Al4Zr12N9 (space group P-62m, no. 189) / r2SCAN meta-GGA / magnetic moment 0.00 μB per atom
Be2C (space group Fm-3m, no. 225) / r2SCAN meta-GGA / magnetic moment 0.00 μB per atom
Be3As2 (space group I-42d, no. 122) / HSE06 hybrid DFT / magnetic moment 0.00 μB per atom
SrHf(BO3)2 (space group R-3c, no. 167) / r2SCAN+rVV10 / magnetic moment 0.00 μB per atom
Pt35SnS36 (space group Pmm2, no. 25) / r2SCANh / magnetic moment 0.00 μB per atom
Mg3Pt6HgGa2 (space group P4/mmm, no. 123) / r2SCAN meta-GGA / magnetic moment 0.00 μB per atom
Be4AlC2N (space group P3m1, no. 156) / r2SCAN+rVV10 / magnetic moment 0.00 μB per atom
Mg7Hg7ZnMoSe8S8 (space group Pm, no. 6) / r2SCAN+rVV10 / magnetic moment 0.00 μB per atom